Simulation summary

Q: What does DFT (LDA) give for MoSnSe4 (P2/m)?
A: The compression modulus is 50 GPa.